Calculated properties

Formula, Space group, Case, Theory, Remark, Distance from In to C (the 4 nearest C) [Å], Stretching force constant between In and C (the 4 nearest C) [eV/Å²]
3C-SiC, F-43m, "In on Si's site, charge -1", hybrid DFT (HSE06), "from a small supercell, whose images affect the defect strongly", 2.11, 11.1